Simulation summary

PBEsol ΔSCF on r2SCAN+rVV10 geometries gives a surface O atom (bonded to 2 Si, and to Al of the adsorbate; 0.6 Å below the adsorbate-free surface's top heavy atom) beside intact adsorbed AlMe2Cl on dried amorphous SiO2, with strained, exposed Si and 1.4 free OH per nm² (coverage 0.69 per nm²) (remark: its lab check passed, but had no case like this; one small patch, and a learned potential made the glass; the surface is metastable, as it has a lower form; at best metastable, as a reacted form is lower) a core-level O 1s binding energy (from the vacuum level of the adsorbate-free surface, calibrated to one measured line) of 537.91 eV and a core-level O 1s binding-energy shift (relative to the substrate's own line) of -0.27 eV.